PBE+D3(BJ) gives AgAlO2 in P63/mmc (+1% biaxial strain in the (0001) plane) a calculated direct band gap of 2.436 eV. GGA-PBEsol gives SnSi3 in Fmm2 a lowest ω_opt(Γ) (< 0 if imaginary) of 88.37 cm-1. LDA predicts that InAlPAs in R3m has a volume of 23.6 Å^3/atom. PW91 gives SrAu2O4 in I41/a a ΔE_f of -1.20 eV/atom.